Computed values

With DFT-r2SCAN, we obtain for an O vacancy in amorphous In-Zn oxide (In:Zn = 1:3) (153-atom sample no. 7) (remark: a learned potential made the glass; not checked against measurements; corrected for the glass's own relaxation) a long-range diffusion barrier relative to the most stable site, q = +2 of 1.18 eV.
With HISS, we obtain for H_i in amorphous InGaZnO4 generated with a cooling rate of 3 K/ps (168-atom sample no. 4) (remark: a learned potential made the glass; the activation energy is too high, to judge by measurements) a long-range diffusion barrier relative to the most stable site, q = +1 of 1.36 eV.
With HISS, we obtain for oxygen vacancy in amorphous mixed In–Ga oxide, metal ratio In:Ga = 1:5 (180-atom sample no. 3) (remark: a learned potential made the glass; not checked against measurements; corrected for the glass's own relaxation) a long-range diffusion barrier relative to the most stable site, q = +2 of 2.08 eV.
With DD-PBE0, we obtain for H at an interstitial site in amorphous In-Ga-Sn oxide (In:Ga:Sn = 4:1:1 at. ratio) (155-atom sample no. 1) (remark: a learned potential made the glass; the activation energy is too high, to judge by measurements) a long-range diffusion barrier relative to the most stable site, q = +1 of 1.48 eV.